We ran rev-vdW-DF2 on MoH2Cp2 adsorbed on Mo/Si-terminated tetragonal MoSi2(110) and found that its nearest-neighbour Mo_ads–Si_surf distance is 2.46 Å, its shortest bond between an Mo atom of the adsorbate and an Mo atom of the surface is 3.06 Å, its nearest-neighbour C_ads–Mo_surf distance is 2.51 Å, its nearest-neighbour H_ads–Mo_surf distance is 1.93 Å, its length of the longest Mo-C bond within the adsorbed species is 2.39 Å and its longest carbon-carbon bond length in the adsorbate is 1.49 Å.